DFT results

Within PBEsol ΔSCF on r²SCAN+rVV10 geometries, a Cl atom (bonded to Mo, and to 2 Mo of the surface) of intact adsorbed MoO2Cl2 on bare Mo(110) (coverage 0.89 per nm²) (remark: its lab check passed, but had no case like this; partly dissociated, with a bond stretched by over 18%; at best metastable, as a reacted form is lower) is found to have a core-level Cl 2p3/2 binding energy (from the Fermi level, calibrated to one measured line) of 198.98 eV. Within rev-vdW-DF2, Al(N(CH3)2)F2(ad) dissociation to AlF2(ad) + N(CH3)2(ad) over Al3Ti(110) (Al termination) (remark: this method missed its lab check) is found to have an activation barrier from the adsorbed reactant of 0.96 eV and an energy of the transition state relative to the gas-phase reactant of -1.54 eV. the gas-phase dissociation InMe⁺ → In⁺ + CH3 was studied in ωB97M-V//ωB97X-D3(BJ) (remark: not checked against measurements), where its dissociation energy at 0 K equals 0.58 eV. The C-S pair (C_O–S_O) in monoclinic HfO2 (space group P21/c) (charge -2, on the O site with 4 Hf at 2.14 to 2.25 Å and the O site with 3 Hf at 2.04 to 2.14 Å, atom: S with 5 Hf at 2.37 to 3.16 Å and 8 O at 2.68 to 3.03 Å, part of the defect) was studied in HSE06 ΔSCF on r²SCAN geometries (remark: such values missed their lab check, which had only other elements), where its core-level S 2p binding-energy shift (relative to S on O's site at charge 0) equals -0.40 eV.